{"compound": "Co₂HfIn₂Pd₂Ti", "space_group": "P4mm", "system": "superlattice, 1/1 stacking", "method": "PET-OMat-S (machine-learned potential)", "V/N [Å³/atom]": 16.0}
{"compound": "LiTlBr2Cl2", "space_group": "Cm", "system": "1 + 1 superlattice", "method": "rev-vdW-DF2", "calculated band gap [eV]": 1.25}